| Compound | Symmetry | System | measured | Method | DMFT band gap in the paramagnetic phase [eV] | Largest long-lived local moment along one axis in paramagnetic DMFT [Bohr magnetons] | Maximum root-mean-square z component of the instantaneous local moment in DMFT [Bohr magnetons] |
|---|---|---|---|---|---|---|---|
| MnF2 | Fm-3m | double counting: following, kelvin: 600 | MnF2 (rutile, P42/mnm): band gap 9.0 eV | PBEsol+DMFT at 600 K, paramagnetic | 6.2 | 4.9 | 4.94 |
| Na2FeSe2 | Ibam | double counting: following, kelvin: 600 | - | PBEsol+DMFT at 600 K, paramagnetic | 1.4 | 3.8 | 3.79 |